Calculations on the reaction AlEt3 → C6H14Al* + H* (by C-H scission; AlEt3 = triethylaluminium) on clean molybdenum (110) surface (lateral cell area: 1.12 nm²) with r²SCAN+rVV10 (remark: not checked against measurements) yield a reaction energy (from the separated reactants to the adsorbed products, with the surface annealed) of -3.57 eV. With ωB97M-V//r²SCAN+rVV10, we obtain for the reaction O-H* + Hf(NMe2)4 → O-Hf(NMe2)3* + HNMe2 (Hf(NMe2)4 = tetrakis(dimethylamido)hafnium) at a full inhibitor layer of pyrrole (bound by pyrrole + OH* → C4H4N* + H2O; 3.3 per nm²), less one molecule per cell, on amorphous HfO₂ surface with an OH density of 6.7 nm⁻² (lateral cell area: 1.19 nm²) (remark: not checked against measurements; one patch of a glass that a learned potential made) a reaction energy (from the separated reactants to the adsorbed products) of -2.79 eV and a reaction energy (from the separated reactants to the separated products) of -1.15 eV.